Computed values

Q: What does HSE06 give for the (110) surface of AuSb (Fm-3m) (8.0 Å film)?
A: The calculated energy band gap is 0.00 eV.

Task: estimate the HSE03 result for the (100) surface of BaMnP (P4/nmm) (3.8 Å film).
Answer: calculated energy band gap 0.00 eV

Q: What does HSEsol give for Hf6C5O (C2/m)?
A: The calculated energy band gap is 0.00 eV.

Task: estimate the GGA-PBEsol result for a (001)-cut slab of HfIn2 (approx. thickness 13 Å, Zn instead of the outermost In).
Answer: calculated energy band gap 0.00 eV

Task: estimate the HSE12s result for La2GaAl5 (Amm2).
Answer: calculated energy band gap 0.00 eV

Task: estimate the HSE06 result for Ni3Cu2Al (P-3m1).
Answer: calculated energy band gap 0.00 eV

Task: estimate the HSE06+D3(BJ) result for W3S4Se2 (Amm2).
Answer: calculated energy band gap 1.47 eV

Task: estimate the r²SCAN result for the Y6As5Bi(010) surface (C2/m) (d_slab = 18.6 Å).
Answer: calculated energy band gap 0.00 eV